Calculated properties

| crystal | space group | case | theory | remark | result |
|---|---|---|---|---|---|
| In4Ga2P5As | Pm | -1% biaxial strain in the (100) plane | PET-OMAD-S (machine-learned potential) | - | energy relative to the unstrained structure 1.400 meV atom⁻¹; average in-plane stress (tensile positive) -0.934 GPa |
| Mn2Fe2CoNi3 | P4mm | -1.5% biaxial strain in the (001) plane | PET-OMat-S (machine-learned potential) | - | energy relative to the unstrained structure 2.290 meV atom⁻¹; average in-plane stress (tensile positive) -1.976 GPa |
| WMoCuAl5 | P4/mmm | -1.5% biaxial strain in the (110) plane | SevenNet-l3i5 (machine-learned potential) | - | energy relative to the unstrained structure 5.934 meV atom⁻¹; average in-plane stress (tensile positive) -4.387 GPa |
| SiO2 | Fd-3m | -1% biaxial strain in the (111) plane | GGA-PBEsol | - | energy relative to the unstrained structure 3.061 meV atom⁻¹; average in-plane stress (tensile positive) -2.842 GPa |
| 21R-SiC | R3m | -1.6% biaxial strain in the (0001) plane | PET-MAD-S 1.6 (machine-learned potential) | - | energy relative to the unstrained structure 9.325 meV atom⁻¹; average in-plane stress (tensile positive) -9.330 GPa |
| WCrS2Se2 | P3m1 | -1% biaxial strain in the (0001) plane | PBE+D3(BJ) | - | energy relative to the unstrained structure 3.078 meV atom⁻¹; average in-plane stress (tensile positive) -2.615 GPa |
| MnFe2Co2 | Fmmm | -2% biaxial strain in the (001) plane | MEAM (force field) | - | energy relative to the unstrained structure 10.61 meV atom⁻¹; average in-plane stress (tensile positive) -7.649 GPa |
| CsRbZrF6 | P-3m1 | +1.5% uniaxial strain along [1-100] | MACE-MPA-0 (machine-learned potential) | - | energy relative to the unstrained structure 0.289 meV atom⁻¹; uniaxial stress (+ tensile, − compressive) 0.286 GPa |
| cubic perovskite lanthanum aluminum oxide | - | +1% biaxial strain in the (001) plane | GGA-PBE | - | energy relative to the unstrained structure 2.291 meV atom⁻¹; average in-plane stress (tensile positive) 3.458 GPa |
| BaCd2P2 | P-3m1 | -1.6% biaxial strain in the (0001) plane | GGA-PBE | - | energy relative to the unstrained structure 4.840 meV atom⁻¹; average in-plane stress (tensile positive) -1.891 GPa |
| MoCu5 | R-3c | +1.5% biaxial strain in the (0001) plane | EAM (force field) | - | energy relative to the unstrained structure 2.570 meV atom⁻¹; average in-plane stress (tensile positive) 2.071 GPa |
| Mg6S4TeSe | P3 | -3.6% biaxial strain in the (0001) plane | PET-OMat-S (machine-learned potential) | - | energy relative to the unstrained structure 17.39 meV atom⁻¹; average in-plane stress (tensile positive) -3.187 GPa |
| Cu15Al4 | P4/mmm | +4.5% biaxial strain in the (001) plane | PET-OMat-S (machine-learned potential) | - | energy relative to the unstrained structure 9.245 meV atom⁻¹; average in-plane stress (tensile positive) 2.036 GPa |
| ordered Cd0.5Zn0.5S | Cm | +3.6% shear strain between [100] and [010] | PET-OMat-S (machine-learned potential) | - | energy relative to the unstrained structure 1.959 meV atom⁻¹; shearing stress 0.749 GPa |
| Ge3SSeTe | Cm | +0.8% uniaxial strain along [001] | PET-OMAD-S (machine-learned potential) | - | energy relative to the unstrained structure 0.131 meV atom⁻¹; uniaxial stress (+ tensile, − compressive) 0.242 GPa |
| ordered W0.25Mo0.75Se2 | P-6m2 | +1.5% shear strain between [0001] and [11-20] | GFN1-xTB (tight binding) | - | energy relative to the unstrained structure 0.105 meV atom⁻¹; shearing stress 0.122 GPa |
| Cs2Tl2I3Cl3 | R3m | +1% biaxial strain in the (0001) plane | SevenNet-l3i5 (machine-learned potential) | - | energy relative to the unstrained structure 0.491 meV atom⁻¹; average in-plane stress (tensile positive) 0.183 GPa |
| Nb3TaO8 | C222 | +1% biaxial strain in the (100) plane | PET-OMat-S (machine-learned potential) | - | energy relative to the unstrained structure 1.539 meV atom⁻¹; average in-plane stress (tensile positive) 1.895 GPa |
| GaBNP | P-6m2 | +0.8% uniaxial strain along [11-20] | PBE+D3(BJ) | - | energy relative to the unstrained structure 1.049 meV atom⁻¹; uniaxial stress (+ tensile, − compressive) 2.878 GPa |
| Hg3STe2 | P3m1 | +1.5% uniaxial strain along [0001], other dimensions held | GGA-PBEsol | - | energy relative to the unstrained structure 1.632 meV atom⁻¹; uniaxial stress (+ tensile, − compressive) 1.129 GPa |
| K3TeF | Pm-3m | +2.4% biaxial strain in the (001) plane, other dimensions held | PET-OMat-S (machine-learned potential) | - | energy relative to the unstrained structure 4.959 meV atom⁻¹; average in-plane stress (tensile positive) 1.023 GPa |
| La2AuCoSb4 | P-4m2 | -1.5% biaxial strain in the (001) plane | PET-OMat-S (machine-learned potential) | - | energy relative to the unstrained structure 2.981 meV atom⁻¹; average in-plane stress (tensile positive) -1.297 GPa |
| ordered Ge1.5Si1.5N4 | Cc | +1% biaxial strain in the (100) plane | GGA-PBE | - | energy relative to the unstrained structure 2.679 meV atom⁻¹; average in-plane stress (tensile positive) 3.658 GPa |
| FeCo5Pt6 | Cmmm | +3% biaxial strain in the (001) plane, other dimensions held | GGA-PBE | doubtful | energy relative to the unstrained structure 34.83 meV atom⁻¹ |
| Ni2In3 | P-3m1 | +2% biaxial strain in the (0001) plane, other dimensions held | GGA-PBE | doubtful | energy relative to the unstrained structure 9.448 meV atom⁻¹ |
| ordered GaP0.25As0.75 | Amm2 | +1.5% biaxial strain in the (001) plane | PET-OMat-S (machine-learned potential) | - | energy relative to the unstrained structure 3.355 meV atom⁻¹; average in-plane stress (tensile positive) 1.520 GPa |
| RuNiGeSi | P2_1 | +1% uniaxial strain along [010] | GGA-PBEsol | - | energy relative to the unstrained structure 0.731 meV atom⁻¹; uniaxial stress (+ tensile, − compressive) 1.892 GPa |
| NbV3O8 | Cmmm | +2.25% shear strain between [001] and [100] | PET-OMat-S (machine-learned potential) | - | energy relative to the unstrained structure 1.632 meV atom⁻¹; shearing stress 2.147 GPa |
| MgZn5O6 | P3m1 | -3% uniaxial strain along [1-100] | GGA-PBEsol | - | energy relative to the unstrained structure 3.991 meV atom⁻¹; uniaxial stress (+ tensile, − compressive) -3.355 GPa |
| Mn2FeTe3 | R-3c | +3% biaxial strain in the (0001) plane, other dimensions held | PET-OMat-S (machine-learned potential) | - | energy relative to the unstrained structure 12.09 meV atom⁻¹; average in-plane stress (tensile positive) 2.858 GPa |
| Ga4P3As | Amm2 | +0.75% uniaxial strain along [100] | LDA | - | energy relative to the unstrained structure 0.434 meV atom⁻¹; uniaxial stress (+ tensile, − compressive) 1.009 GPa |
| NbSiC2 | P3m1 | +2% biaxial strain in the (0001) plane | PET-OMAD-S (machine-learned potential) | - | energy relative to the unstrained structure 10.21 meV atom⁻¹; average in-plane stress (tensile positive) 6.584 GPa |